DFT results

SevenNet-l3i5 (machine-learned potential) gives the (0001) hexagonal ScCd₃ surface (P6₃/mmc) (12.0 Å film) an E_surf of 0.67 J/m2.